Computed values

clean (0001) surface of ruthenium, reaction Hf(NMe2)4 → Hf(NMe2)3* + NMe2* (Hf(NMe2)4 = tetrakis(dimethylamido)hafnium) at a full inhibitor layer of butanal (bound by butanal → C4H7O* + ½ H2; 3.8 per nm²), less one molecule per cell,, 1.57 nm² surface unit cell; r2SCAN+rVV10 (remark: not checked against measurements; the inhibitors move aside, over an unknown barrier); ΔE, separated reactants → adsorbed products -1.33 eV
CH3NCH2(ads) → CH3NCH(ads) + H(ads) on the Mo(110) surface; optB88-vdW//rev-vdW-DF2 (remark: not checked against measurements); reaction energy with each species adsorbed separately -0.62 eV